With LAK on r2SCAN geometries, we obtain for an In atom (neighbours O at 2.07, 2.16, 2.21 and 2.21 Å; nearest metal In at 3.08 Å; 1.99 Å from the defect) with the most spin in its sphere at an O vacancy (charge +1; the missing O was bonded to 3 In and 1 Ga; nearest metals In at 2.0 Å, In at 2.1 Å, In at 2.4 Å, Ga at 2.4 Å and Ga at 2.9 Å) in amorphous InGaZnO4 (remark: not checked against measurements; a learned potential made the glass; the isotropic part lacks core polarization; this form is never the stable one in HSE06) an a_iso(¹¹⁵In) of 4574 MHz, a ¹¹⁵In hyperfine coupling tensor principal component (smallest in magnitude) of 4467 MHz, a ¹¹⁵In HFCC (intermediate-magnitude principal component) of 4473 MHz and a principal value of A(¹¹⁵In) with the largest magnitude of 4783 MHz.